With r²SCAN, we obtain for CuAl4MnSe8 (R3m) a net magnetization of 0.29 μ_B/atom.
Calculations on Co4Ag3 (R-3m) (+1.5% uniaxial strain along [11-20]) with r²SCAN yield a net magnetization of 1.06 μ_B/atom.
Calculations on eta-manganese(II) nitride (ferromagnetic (100) sheets with alternating magnetization) with HSE06 yield a net magnetization of 0.00 μ_B/atom.
With PBEsol+SOC, we obtain for PdCrTe4 (P2/m) a net magnetization of 0.45 μ_B/atom.